Calculated properties

When RbScRu$_2$O$_6$ (space group I$\bar{4}$2m) is calculated with optB86b-vdW, the density of states within about 0.2 eV of the Fermi energy is 0.597 states/eV per atom.
When TiNiCuAl (space group P4mm) is calculated with EAM (force field) (remark: doubtful: it relaxed to a cell whose proportions differ from the given one's by over 8%; without LO-TO splitting), the maximum zone-center phonon frequency (no LO-TO splitting) is 286 cm^-1.
We ran PBEsol on GeSi$_2$O$_6$ (space group C222) (at 12 GPa) and found that its calculated minimum direct energy gap is 4.519 eV.
When La$_2$BiSb$_3$ (space group Aem2) (-3% (001) biaxial strain) is calculated with PBEsol, the average in-plane stress (tensile positive) is -4.151 GPa.